Simulation summary

| crystal | space group | functional | result |
|---|---|---|---|
| SnRuMgLi | #216 | DFT (r2SCAN) | average volume per atom 16.1 A^3/atom |
| OsSc3C4 | #71 | DFT-PBE | heat of formation -0.44 eV/atom |